{"compound": "Na2NiRh2S6", "space_group": "#12", "method": "r2SCAN meta-GGA", "electron mass (along [101]) [m_e]": 0.85, "electron mass (along b) [m_e]": 1.5, "electron mass (at 8° from [10−1]) [m_e]": 1.7}